First-principles data

r2SCAN gives SrZrRuO6 in P-31c a spin-wave stiffness coefficient of 313 meV Å² and a magnetic exchange stiffness (A_ex) of 1.9 pJ/m.
r2SCAN predicts that Sn3La5S in P63/mcm has a spin-wave stiffness coefficient of 585 meV Å² and a magnetic exchange stiffness (A_ex) of 0.71 pJ/m.
r2SCAN+SOC gives ZrCo8Zn3 in P3m1 a m_L(Zr) with spins along the c direction of -0.019 μ_B and a μ_orb of Zr (spins ∥ a) of -0.017 μ_B.
r2SCAN+rVV10 gives Na4HgI4 in I4/m a principal EFG component V_zz at the Hg site of -3.92 ×10²¹ V/m² and an EFG asymmetry (Hg) of 0.00.
r2SCAN predicts that In5IrLa3 in P-62m has an EFG asymmetry (La) of 0.01, a principal EFG component V_zz at the Ir site of -5.85 ×10²¹ V/m² and an EFG asymmetry (Ir) of 0.00.
HSE06 predicts that antisite Te on the Pb sublattice (Te_Pb) in rock salt lead monotelluride in Fm-3m (remark: further charges may be stable) has a zero-phonon line (ZPL) for electron capture at q = +2 of 0.60 eV.
r2SCAN+rVV10 gives BaPtAgBi2 in P4/nmm a principal EFG component V_zz at the Pt site of -7.79 ×10²¹ V/m² and an EFG asymmetry (Pt) of 0.00.
r2SCAN predicts that AuPrGe in P63mc has a principal EFG component V_zz at the Au site of 38.1 ×10²¹ V/m², an EFG asymmetry (Au) of 0.00, a modulus of the gold nuclear quadrupole coupling e²Qq/h of 504 MHz and a highest ν_NQR(Au) of 252 MHz.
r2SCAN gives the 189Os Mössbauer spectrum of OsCuBaO5 in C2/c an eQV_zz(Os) of -6.62 mm/s, a principal EFG component V_zz at the Os site of -9.30 ×10²¹ V/m² and an EFG asymmetry (Os) of 0.90.
r2SCAN+rVV10 predicts that KHg(CN)2Cl·H2O in Pnma has a modulus of the mercury nuclear quadrupole coupling e²Qq/h of 810 MHz and a highest ν_NQR(Hg) of 405 MHz.
r2SCAN predicts that Sr2CaZn in P4mm has a net magnetization of 0.01 μB/atom.
r2SCAN gives KBe2B3O7 in C2/c (at 300 K) a heat-carrier mean free path (median) of 17 nm and a median lifetime of heat-carrying phonons of 5.4 ps.